Calculated properties

Calculations on Ti2NbAl5 (Pmm2) with PET-OMat-S (machine-learned potential) yield a lowest optical phonon at the zone centre (negative if imaginary) of 161.1 cm⁻¹.

With GGA-PBE, we obtain for Al3AsSb2 (P3m1) (remark: without LO-TO splitting) a highest zone-center phonon frequency of 348 cm-1.

With GGA-PBE, we obtain for trigonal WV₃As₄ (P-3m1) a density of states within about 0.2 eV of the Fermi level of 0.536 states/eV per atom.

Calculations on hexagonal NaCdP (P6₃mc) with PET-MAD-S 1.6 (machine-learned potential) yield a formation energy of -0.38 eV/atom.

Calculations on monoclinic Bi₂Sb₂SeTe₅ (Cm) with r2SCAN+rVV10 (remark: doubtful: it includes the strain energy of another functional's geometry) yield a formation energy of -0.20 eV/atom.

Calculations on VWN2 (Imm2) with GGA-PBEsol yield a longest distance from N to its first shell of neighbours of 2.121 Å.

Calculations on monoclinic KNaPt₄Se₃S₃ (Cm) with GGA-PBE (remark: doubtful) yield a mean electron effective mass of 0.40 m_e.

With HSEsol, we obtain for rhombohedral Li₂SnWO₆ (R3) a theoretical band gap of 3.90 eV.